Computed values

[r2SCAN+rVV10] bare Ru(0001), tetrakis(dimethylamido)hafnium adsorbed on a full inhibitor layer of HCOOH (bound by HCOOH → CHO2* + ½ H2; 7.6 per nm²), less one molecule per cell,, 1.57 nm² cell: closest Hf···H contact, Hf of the molecule to H of an inhibitor = 2.88 Å, vertical distance of the precursor's Hf above the undisturbed layer's highest heavy atom = 3.7 Å, adsorbate net charge from Bader analysis = 0.05 e